First-principles data

Task: estimate the r²SCAN result for wurtzite BeO (P63mc) (+2% uniaxial strain along [11-20]).
Answer: mean transverse strain -0.380 %

Task: estimate the PBEsol result for Pd4S (P-421c) (-1% uniaxial strain along [110]).
Answer: density of states within about 0.2 eV of the Fermi level 0.509 states/eV per atom, energy relative to the unstrained cell 0.652 meV/atom and uniaxial stress, positive in tension -1.447 GPa

Task: estimate the HSE06 result for Co2 Nb1 Si2 Ta1 (P-4m2, no. 115) (under biaxial strain of +1.5% in the (001) plane, other dimensions fixed) (remark: doubtful: the step to a band edge, which was taken from another method's bands, may not hold here).
Answer: calculated band gap 1.66 eV

Q: What does MACE-MPA-0 (machine-learned potential) give for Ag1 La1 Si1 (I-4m2, no. 119)?
A: The bulk modulus is 73 GPa.

Task: estimate the PBEsol result for Ga1 In1 S2 Te2 Zn1 (P1, no. 1) (remark: doubtful).
Answer: mean electronic relative permittivity 8.892 and long-wavelength refractive index (mean over directions) 2.982

Task: estimate the r²SCAN result for Cl2 Li1 Tl1 (Cmcm, no. 63) (-1.5% (010) biaxial strain).
Answer: mean electronic relative permittivity 3.465 and long-wavelength refractive index (mean over directions) 1.862

Q: What does PBEsol give for Ni1 Pt1 V10 (P-1, no. 2)?
A: The bulk modulus is 217 GPa.

Task: estimate the r²SCAN result for In2GaAl3N6 (P31m).
Answer: formation energy -0.88 eV/atom